First-principles data

crystal	symmetry	functional	result
AlTaTi	P6₃/mmc	PET-OMat-S (machine-learned potential)	elastic modulus C44 60.95 GPa; Poisson's ratio (Hill) 0.280; aggregate compressional wave velocity V_P 5.288 km s⁻¹; polycrystalline shear wave velocity 2.924 km s⁻¹; Debye temperature from elastic constants 379.2 K
CuNiPd	I4mm	MACE-MPA-0 (machine-learned potential)	elastic modulus C44 97.47 GPa; Poisson's ratio (Hill) 0.321; aggregate compressional wave velocity V_P 4.922 km s⁻¹; polycrystalline shear wave velocity 2.527 km s⁻¹; Debye temperature from elastic constants 359.6 K
CaRhSi	P4/nmm	MACE-MPA-0 (machine-learned potential)	elastic modulus C44 38.50 GPa; Poisson's ratio (Hill) 0.272; aggregate compressional wave velocity V_P 5.258 km s⁻¹; polycrystalline shear wave velocity 2.943 km s⁻¹; Debye temperature from elastic constants 359.7 K
AgAsGa₂Se₂	I4̄m2	GGA-PBEsol	elastic modulus C44 28.11 GPa; Poisson's ratio (Hill) 0.330; aggregate compressional wave velocity V_P 4.105 km s⁻¹; polycrystalline shear wave velocity 2.066 km s⁻¹; Debye temperature from elastic constants 239.7 K
Ti2Au3	P4/nmm	MACE-MPA-0 (machine-learned potential)	elastic modulus C44 76.69 GPa; Poisson's ratio (Hill) 0.338
Hf₂MoSi₂	P4/mbm	PET-MAD-S 1.6 (machine-learned potential)	elastic modulus C44 127.4 GPa; Poisson's ratio (Hill) 0.199; aggregate compressional wave velocity V_P 5.620 km s⁻¹; polycrystalline shear wave velocity 3.446 km s⁻¹; Debye temperature from elastic constants 444.8 K
Hf2RePt	Cmmm	PET-OMat-S (machine-learned potential)	elastic modulus C44 82.98 GPa; Poisson's ratio (Hill) 0.306; aggregate compressional wave velocity V_P 4.190 km s⁻¹; polycrystalline shear wave velocity 2.213 km s⁻¹; Debye temperature from elastic constants 281.5 K
ordered CdS₀.₈Se₀.₂	I4̄	SevenNet-0+D3(BJ) (machine-learned potential)	elastic modulus C44 16.30 GPa; Poisson's ratio (Hill) 0.418; aggregate compressional wave velocity V_P 3.726 km s⁻¹; polycrystalline shear wave velocity 1.398 km s⁻¹; Debye temperature from elastic constants 159.6 K